According to GGA-PBEsol, CeBiTe (space group P4/nmm, no. 129) (with the lattice vectors of LaBiTe) has a magnetic moment per atom of 0.28 Bohr magnetons per atom. According to r2SCAN+SOC, CaNiO3 (space group Pm-3m) (remark: doubtful) has a magnetic moment per atom of 0.14 Bohr magnetons per atom.